First-principles data

PBE+D3(BJ) run on ordered In0.4Ga0.2Al0.4P [Cm, no. 8], neutral antisite Al on the In sublattice, 30-site supercell, all Δμ = 0 relative to the elemental phases (remark: doubtful: it includes the strain energy of another functional's geometry) finished: defect formation energy = -0.80 eV
vdW-DF-cx run on 1T-titanium diselenide, neutral Li interstitial, 27 atoms per supercell finished: density of states within about 0.4 eV of the Fermi level = 0.340 states/eV per atom